Simulation summary

DFT-r2SCAN run on amorphous InGaZnO4 with a low mass density of 5.53 g cm⁻³, In atom (bonded to 5 O; to 6 O without the defect; 2.30 Å from the defect) at an O vacancy (charge 0; the missing O was bonded to 3 In; nearest metals In at 1.8 Å, In at 2.3 Å, In at 2.3 Å, Ga at 3.6 Å and Zn at 3.6 Å) (remark: not checked against measurements; a learned potential made the glass; with the core hole its sign may differ) finished: In 1s BE shift (initial state only) vs. mean In BE of the defect-free film = 0.32 eV, initial-state contribution to the In 1s binding energy shift, referenced to the same atom with no defect present = 0.69 eV